First-principles data

1. Ca2 Pb3 Sn3 (No. 115): r2SCAN+rVV10 (remark: doubtful) density of electronic states g(E) within roughly 0.2 eV on either side of the Fermi level 0.390 states/eV per atom
2. Cu1 Li2 Na1 Se4 Ti1 (No. 111): r2SCAN conduction-band effective mass 1.25 m_e